First-principles data

initially bare Mo(110), then modified (added N: 4.8 per nm²), recoil ejection of Mo from the surface, kick along the outward normal to the Mo atom, which has 10 Mo-Mo and 2 Mo-N bonds to the surface and lies 0.94 Å below the highest atom, 0.84 nm² cell at 0 K, one trajectory after a recoil of 10.45 eV | r2SCAN molecular dynamics | potential energy change at 13.08 fs: 1.18 eV | potential energy change at 23.96 fs: 1.95 eV | potential energy change at 37.92 fs: 3.36 eV | potential energy change at 50.6 fs: 4.33 eV | potential energy change at 67.28 fs: 5.31 eV | potential energy change at 86.92 fs: 6.38 eV
GaN(10-10), with one OH on each top Ga and one H on each top N, recoil ejection of NH from the surface, kick along the outward normal to the group NH as a whole, which has 3 N-Ga bonds to the surface and whose N lies 2.22 Å below the highest atom, 0.99 nm² cell at 0 K, one trajectory after a recoil of 8.318 eV | r2SCAN molecular dynamics | potential energy change at 108.05 fs: 7.14 eV | potential energy change at 131.03 fs: 6.67 eV | potential energy change at 149.52 fs: 6.59 eV | potential energy change at 168.84 fs: 6.80 eV | potential energy change at 187.89 fs: 6.94 eV
hydroxylated monoclinic HfO2(-111), with 2.3 terminal OH, 2.3 bridging OH and 2.3 H2O per nm², one impact of a neutral 25 eV Ar atom, projectile launched perpendicular to the surface, aimed to miss hydrogen at height 0.2 Å by 1.16 Å and oxygen at depth 0.3 Å by 1.18 Å, 0 K substrate, negative depths lie above the highest host atom | r2SCAN molecular dynamics (remark: the total energy wasn't well conserved; one trajectory, not a mean) | potential energy change at 1.2 fs: -0.02 eV | potential energy change at 7.1 fs: 0.08 eV | potential energy change at 13 fs: 1.03 eV | potential energy change at 19 fs: 3.91 eV | potential energy change at 26.1 fs: 4.90 eV | potential energy change at 33.9 fs: 3.80 eV
H-terminated Si(100)-(2×1) (one H per dimer atom) after addition of 0.8 HF per nm², recoil ejection of H from the surface, PKA: H with 1 H–Si bond to the surface, depth from topmost atom: 0.01 Å, E_PKA = 3.705 eV, direction: outward normal, cell: 1.18 nm², temperature: 0 K, one trajectory | r2SCAN molecular dynamics | potential energy change at 2.13 fs: 1.09 eV | potential energy change at 4.93 fs: 2.47 eV | potential energy change at 9.13 fs: 3.11 eV | potential energy change at 15.16 fs: 3.37 eV
β-phase Si3N4(0001) functionalized with 6.0 NH2 nm⁻² and 6.0 NH nm⁻², one impact of a neutral 25 eV Ar atom, normal incidence, aimed 0.1 Å from the highest Si atom, on a line passing 0.52 Å from H 0.9 Å above the top and 0.98 Å from N at the top, slab at 0 K, depth measured below the host's highest atom, negative above it | r2SCAN molecular dynamics (remark: one trajectory, not a mean) | potential energy change at 203.9 fs: 7.90 eV
bare wurtzite ZnO(10-10), recoil ejection of Zn from the surface, one trajectory, Zn atom with 3 Zn-O bonds to the surface, 0.34 Å down from the highest atom, given 10.81 eV at 50° from the outward surface normal, random unshadowed azimuth, cell area 1.34 nm², T = 0 K | r2SCAN molecular dynamics (remark: may be off, as the trajectory didn't conserve energy well) | potential energy change at 14.52 fs: 1.77 eV | potential energy change at 29.77 fs: 4.13 eV | potential energy change at 45.56 fs: 5.38 eV | potential energy change at 65.9 fs: 6.47 eV | potential energy change at 94.42 fs: 6.89 eV | potential energy change at 127.39 fs: 7.09 eV
2×1 reconstructed Si0.5Ge0.5(100) surface, each dimer atom bearing one H, with O added at a density of 3.3 per square nanometre, recoil ejection of SiHO from the surface, one trajectory at a recoil energy of 11.79 eV, collective outward-normal kick to SiHO including bridging ligands, 1 Si-Ge, 1 Si-O and 1 O-Si surface bonds, Si 1.36 Å below the highest atom, 1.22 nm² cell, 0 K | r2SCAN molecular dynamics | potential energy change at 7.86 fs: 2.61 eV | potential energy change at 16.75 fs: 5.54 eV | potential energy change at 28.75 fs: 7.35 eV | potential energy change at 43.75 fs: 8.47 eV | potential energy change at 63.25 fs: 8.81 eV | potential energy change at 88.75 fs: 8.01 eV
clean amorphous Al2O3 surface, one impact of a neutral 35 eV Ar atom, along the surface normal, aimed 0.1 Å off the outermost atom (O), line of flight 0.10 Å from O at the top and 1.49 Å from Al 0.5 Å down from the top, substrate at 0 K, depths positive below the host's highest atom, negative above | r2SCAN molecular dynamics (remark: the total energy wasn't well conserved; one trajectory, not a mean; a learned potential made the glass) | potential energy change at 1 fs: -0.01 eV | potential energy change at 6 fs: 0.18 eV | potential energy change at 11 fs: 2.02 eV | potential energy change at 17.2 fs: 10.94 eV | potential energy change at 19.5 fs: 12.53 eV | potential energy change at 25.8 fs: 10.25 eV